Task: estimate the AFQMC result for C3GaGe2NSi in Pm.
Answer: cohesive energy (E_coh) 5.470 eV/atom

Task: estimate the PET-OMat-S (machine-learned potential) result for the Y-Au-Mg compound Y3Au2Mg3 in P-62m.
Answer: formation energy per atom -0.5 eV/atom